Simulation summary

low-density amorphous InGaZnO4 (5.24 g/cm³), O atom (bonded to 2 In and 1 Zn; to 3 In and 1 Zn without the defect; 2.47 Å from the defect) at an O vacancy holding two H (charge +2; as one H on metal and a hydroxyl; the missing O was bonded to 2 In and 2 Zn; nearest metals In at 2.0 Å, In at 2.2 Å, Zn at 2.2 Å, Zn at 2.3 Å and Ga at 3.4 Å)
functional: HSE06 on r2SCAN geometries
remark: such values missed their lab check; a learned potential made the glass
C_Q (e²qQ/h) of ¹⁷O: 2.75 MHz

amorphous multicomponent oxide with In, Ga and Zn cations in a mole ratio of 4:2:3, O atom (bonded to 1 In and 3 Zn; 3.72 Å from the defect) at interstitial H (charge +1; as a hydroxyl; nearest metals Zn at 2.3 Å, Zn at 2.4 Å, Zn at 2.4 Å, In at 2.5 Å and Ga at 3.0 Å)
functional: DFT (r2SCAN)
remark: such values missed their lab check; a learned potential made the glass
C_Q (e²qQ/h) of ¹⁷O: -3.27 MHz
EFG tensor asymmetry: 0.57

amorphous In-Ga-Zn oxide (In:Ga:Zn = 2:3:1), O atom (bonded to 2 In and 1 Zn; 3.56 Å from the defect) at interstitial H (charge -1; as H on metal; nearest metals In at 1.8 Å, Ga at 1.8 Å, Zn at 2.8 Å, Ga at 3.0 Å and In at 3.1 Å)
functional: LAK on r2SCAN geometries
remark: such values missed their lab check; a learned potential made the glass; usually not the lowest form at this charge
C_Q (e²qQ/h) of ¹⁷O: 2.86 MHz

a-InGaO (In:Ga = 1:1), O atom (bonded to 1 In and 2 Ga; 3.95 Å from the defect) at an O vacancy holding two H (charge +2; as one H on metal and a hydroxyl; the missing O was bonded to 1 In and 2 Ga; nearest metals Ga at 1.8 Å, Ga at 1.9 Å, In at 2.4 Å, Ga at 3.4 Å and In at 3.8 Å)
functional: DFT (r2SCAN)
remark: such values missed their lab check; a learned potential made the glass
C_Q (e²qQ/h) of ¹⁷O: 6.14 MHz
EFG tensor asymmetry: 0.50

amorphous In-Ga-Zn oxide (In:Ga:Zn = 2:1:1), O atom (bonded to 2 In, 1 Ga and 1 Zn at 1.91 to 2.17 Å), defect-free, quenched sample 2
functional: DFT (r2SCAN)
remark: such values missed their lab check; a learned potential made the glass
C_Q (e²qQ/h) of ¹⁷O: -3.15 MHz
EFG tensor asymmetry: 0.40

amorphous multicomponent oxide with In, Ga and Zn cations in a mole ratio of 4:1:1, O atom (bonded to 3 In and 1 Zn at 1.96 to 2.20 Å), sample 4, generated by quenching, no defect introduced
functional: r2SCAN with semicore states
remark: such values missed their lab check; a learned potential made the glass
C_Q (e²qQ/h) of ¹⁷O: -1.66 MHz

amorphous In-Zn oxide (In:Zn = 1:1), O atom (bonded to 3 In and 1 Zn; 3.17 Å from the defect) at interstitial H (charge +1; as a hydroxyl; nearest metals Zn at 2.4 Å, In at 2.5 Å, Zn at 2.6 Å, In at 2.6 Å and In at 2.7 Å)
functional: HSE06 on r2SCAN geometries
remark: such values missed their lab check; a learned potential made the glass
C_Q (e²qQ/h) of ¹⁷O: -2.44 MHz

amorphous multicomponent oxide with In, Ga and Zn cations in a mole ratio of 3:1:1, O atom (neighbours In at 2.15 Å (which has 5 O), In at 2.25 Å (6 O), In at 2.27 Å (6 O), In at 2.52 Å (6 O); 2.76 Å from the defect) at interstitial H (charge -1; as H on metal; nearest metals Zn at 1.7 Å, In at 1.9 Å, In at 3.0 Å, In at 3.3 Å and Ga at 3.4 Å)
functional: LAK on r2SCAN geometries
remark: such values missed their lab check; a learned potential made the glass; usually not the lowest form at this charge
C_Q (e²qQ/h) of ¹⁷O: 3.00 MHz
EFG tensor asymmetry: 0.32

amorphous In-Ga-Zn oxide (In:Ga:Zn = 1:3:6), O atom (bonded to 1 Ga and 3 Zn at 1.89 to 2.13 Å), defect-free, quenched sample 2
functional: LAK on r2SCAN geometries
remark: such values missed their lab check; a learned potential made the glass
C_Q (e²qQ/h) of ¹⁷O: 2.13 MHz

amorphous In-Zn oxide (In:Zn = 2:1), O atom (bonded to 3 In and 1 Zn at 2.08 to 2.19 Å), defect-free, quenched sample 1
functional: HSE06 on r2SCAN geometries
remark: such values missed their lab check; a learned potential made the glass
C_Q (e²qQ/h) of ¹⁷O: 1.71 MHz

amorphous form of In2O3, O atom (neighbours In at 2.07 Å (which has 4 O), In at 2.13 Å (4 O), In at 2.26 Å (5 O), In at 2.29 Å (5 O); 3.95 Å from the defect) at an O vacancy (charge +2; the missing O was bonded to 4 In; nearest metals In at 2.2 Å, In at 2.3 Å, In at 2.3 Å, In at 2.7 Å and In at 3.6 Å)
functional: HSE06 on r2SCAN geometries
remark: such values missed their lab check; a learned potential made the glass; includes a lasting rearrangement of the glass
C_Q (e²qQ/h) of ¹⁷O: 2.44 MHz
EFG tensor asymmetry: 0.79

amorphous multicomponent oxide with In, Ga and Zn cations in a mole ratio of 1:2:1, O atom (bonded to 3 In at 2.06 to 2.11 Å), sample 1, generated by quenching, no defect introduced
functional: r2SCAN with semicore states
remark: such values missed their lab check; a learned potential made the glass
C_Q (e²qQ/h) of ¹⁷O: 5.78 MHz